First-principles data

## PrCeLi2O2Se2 [P4mm, No. 99]
HSE06 hybrid DFT results
remark: 4f levels left out
computed smallest valence-to-conduction band separation at the same k-point: 2.77 eV